DFT results

When LuSiGeNbO<sub>8</sub> (space group I-4m2) is calculated with GGA-PBE, the reciprocal of the direction-averaged inverse hole effective mass is 5.750 mₑ, the G<sub>VRH</sub> is 87.34 GPa, the Young's modulus (Voigt–Reuss–Hill average) is 227.3 GPa, the C<sub>11</sub> is 342.6 GPa, the C<sub>12</sub> is 64.94 GPa and the C<sub>13</sub> is 130.6 GPa.
When Zn<sub>2</sub>PI (space group P3m1) is calculated with PBE0@PBE, the calculated bandgap is 2.47 eV.
When the (11-20) surface of 4H-ZnS (9.6 Å film) is calculated with GGA-PBE, the calculated minimum direct band gap is 2.471 eV. Experiment gives bulk ZnS (4H, P63mc) a band gap of 3.85 eV.
When the (110) surface of chalcopyrite AgGaS2 (space group I-42d) (4.0 Å film) is calculated with GGA-PBEsol, the ionisation energy is 6.33 eV.
When the (001) surface of Nb<sub>2</sub>TaC<sub>3</sub> (space group I4/mmm) (13.4 Å film) is calculated with GGA-PBE, the workfunction is 3.55 eV.
We ran PBEsol0 on 2H-SiC (space group P6<sub>3</sub>mc) and found that its calculated widest band gap in the vicinity of the Fermi level is 3.803 eV and its calculated HOMO-LUMO gap is 3.803 eV. When SiC (P63mc) is measured, the band gap is 3.2 eV (2H).
We ran r2SCAN+rVV10 on the neutral W<sub>S</sub> defect in WNbSSe<sub>3</sub> (space group Pmm2) (24-atom cell) (remark: doubtful: the cells may differ in a second way, such as a distortion that only some of them made, so their differences needn't come from the stated change) and found that its mean radial shift ⟨Δr⟩ of the defect's first neighbours (negative if inward) is -0.138 angstrom and its maximum host-atom displacement Δr<sub>max</sub> is 0.801 angstrom.
We ran rev-vdW-DF2 on a sheet of LiSbO2 (space group P4mm) (2 layers) and found that its electron affinity χ is 3.57 eV.
We ran revPBE on the (001) surface of BiIn (space group P4/nmm) (19.6 Å film) (remark: doubtful) and found that its density of states within about 0.2 eV of the Fermi energy is 0.309 states/eV per atom.
When BiSbTe3 (space group R-3m) is calculated with r2SCAN+D4, the calculated minimum direct band gap is 0.502 eV.
We ran PBE+D3(BJ) on the neutral In<sub>Ga</sub> defect in GaInSe<sub>2</sub> (space group P-6m2) (32-atom cell) and found that its mean radial shift ⟨Δr⟩ of the defect's first neighbours (negative if inward) is 0.133 angstrom and its maximum host-atom displacement Δr<sub>max</sub> is 0.155 angstrom.
We ran GGA-PBEsol on the Pb<sub>Li</sub> defect in LiCNS (space group P6<sub>3</sub>mc) (1 in 8) and found that its net spin magnetization integrated over the cell is 0.999 Bohr magnetons and its largest local spin magnetic moment μ<sub>spin</sub> is 0.236 Bohr magnetons.